DFT results

* 5-layer stack of WS2 in AbA BcB AbA BaB CbC stacking, registry given bottom first, anions in caps: r2SCAN+rVV10 (remark: not checked against measurements) conduction band minimum relative to the vacuum above (at 0.53 of the way from Γ to K) -4.014 eV, share of the conduction band minimum on layer 1 from the bottom 4 %, share of the conduction band minimum on layer 2 from the bottom 13 %, share of the conduction band minimum on layer 3 from the bottom 34 %, share of the conduction band minimum on layer 4 from the bottom 33 %, share of the conduction band minimum on layer 5 from the bottom 16 %
* a 5-layer stack of WSe2 in AbA BcB AbA BcB CbC stacking, sites lettered from the bottom, anions in capitals: HSE06 on r2SCAN+rVV10 geometries (remark: not checked against measurements) conduction band minimum relative to the vacuum above (at 0.53 of the way from Γ to K) -3.619 eV, share of the conduction band minimum on layer 1 from the bottom 8 %, share of the conduction band minimum on layer 2 from the bottom 20 %, share of the conduction band minimum on layer 3 from the bottom 36 %, share of the conduction band minimum on layer 4 from the bottom 25 %, share of the conduction band minimum on layer 5 from the bottom 10 %